At the DFT-r2SCAN level, Ba<sub>2</sub>SrZn<sub>3</sub>F<sub>12</sub> [#166] shows an electric field gradient V<sub>zz</sub> at Ba of -2.56 ×10²¹ V/m², an EFG asymmetry parameter η at the Ba site of 0.00, a magnitude of the Ba quadrupole coupling constant of 14.6 MHz, a highest zero-field quadrupole resonance frequency of the Ba nuclei of 7.31 MHz, an electric field gradient V<sub>zz</sub> at Sr of 7.63 ×10²¹ V/m² and an EFG asymmetry parameter η at the Sr site of 0.00.
At the DFT-r2SCAN level, TaNi<sub>2</sub>Cu [#139] shows an electric field gradient V<sub>zz</sub> at Ta of 9.25 ×10²¹ V/m², an EFG asymmetry parameter η at the Ta site of 0.00, a magnitude of the Ta quadrupole coupling constant of 709 MHz, a highest zero-field quadrupole resonance frequency of the Ta nuclei of 152 MHz, an electric field gradient V<sub>zz</sub> at Ni of -4.18 ×10²¹ V/m² and an EFG asymmetry parameter η at the Ni site of 0.00.